Computed values

* Ag$_{8}$F$_{32}$K$_{5}$Tb (P422): HSE06 theoretical density 3.85 g/cm3, signed distance to the hull of all other phases (positive above) -3 meV atom⁻¹
* CaGe$_{2}$Ir (Cmcm): BEEF-vdW theoretical density 7.95 g/cm3, signed distance to the hull of all other phases (positive above) 36 meV atom⁻¹, DOS at the Fermi level 0.47 per eV per atom
* BaTe$_{6}$WY$_{2}$ (P6$_{3}$/m): r2SCAN theoretical density 5.56 g/cm3, signed distance to the hull of all other phases (positive above) 170 meV atom⁻¹, E$_{coh}$ per atom 4.35 eV/atom, DOS at the Fermi level 0.23 per eV per atom
* Ag$_{2}$O$_{6}$SnTi (C2): r²SCAN+rVV10 theoretical density 5.45 g/cm3, signed distance to the hull of all other phases (positive above) 233 meV atom⁻¹, E$_{coh}$ per atom 4.62 eV/atom
* Au$_{3}$GaSe$_{4}$Zn (P2$_{1}$): r²SCAN+rVV10 theoretical density 8.02 g/cm3, signed distance to the hull of all other phases (positive above) 74 meV atom⁻¹, E$_{coh}$ per atom 3.34 eV/atom
* Pt$_{3}$S$_{2}$ (I2$_{1}$3): r²SCAN+rVV10 theoretical density 9.25 g/cm3, signed distance to the hull of all other phases (positive above) 543 meV atom⁻¹, E$_{coh}$ per atom 4.77 eV/atom, DOS at the Fermi level 0.44 per eV per atom
* AcCoO3 (Pm-3m): r²SCAN+U theoretical density 9.18 g/cm3, signed distance to the hull of all other phases (positive above) 5 meV atom⁻¹
* CaMn$_{3}$O$_{4}$ (P6$_{3}$mc): r2SCAN theoretical density 4.02 g/cm3, E$_{coh}$ per atom 5.07 eV/atom
* Co$_{4}$Si$_{3}$ (P2$_{1}$): r2SCAN theoretical density 7.13 g/cm3, signed distance to the hull of all other phases (positive above) 42 meV atom⁻¹, E$_{coh}$ per atom 5.07 eV/atom, DOS at the Fermi level 0.37 per eV per atom
* Mo$_{9}$Si (P-4m2): r2SCAN theoretical density 9.63 g/cm3, signed distance to the hull of all other phases (positive above) 87 meV atom⁻¹, E$_{coh}$ per atom 5.58 eV/atom, DOS at the Fermi level 0.55 per eV per atom
* BaSi$_{2}$Y$_{3}$ (P2$_{1}$/m): r2SCAN theoretical density 4.50 g/cm3, signed distance to the hull of all other phases (positive above) 126 meV atom⁻¹, E$_{coh}$ per atom 4.50 eV/atom, DOS at the Fermi level 0.45 per eV per atom
* TeO2 (I-42d): r²SCAN+D4 theoretical density 6.14 g/cm3, signed distance to the hull of all other phases (positive above) 86 meV atom⁻¹; vs measured: TeO2 (phase not stated): density = 5.91 g/cm³ (one of two forms listed, form not named)
* Co$_{2}$Ni (P-3m1): r2SCAN theoretical density 8.97 g/cm3, signed distance to the hull of all other phases (positive above) 39 meV atom⁻¹, E$_{coh}$ per atom 4.68 eV/atom, DOS at the Fermi level 0.60 per eV per atom
* O$_{7}$PTmW (Pm): r²SCAN+rVV10 theoretical density 5.88 g/cm3, signed distance to the hull of all other phases (positive above) 138 meV atom⁻¹
* HfMo$_{2}$O$_{5}$ (P-1): r2SCAN theoretical density 8.33 g/cm3, signed distance to the hull of all other phases (positive above) 52 meV atom⁻¹, E$_{coh}$ per atom 6.54 eV/atom
* Ba$_{2}$Sn$_{2}$Te (R-3m): r2SCAN theoretical density 5.47 g/cm3, signed distance to the hull of all other phases (positive above) 13 meV atom⁻¹, E$_{coh}$ per atom 3.83 eV/atom, DOS at the Fermi level 0.05 per eV per atom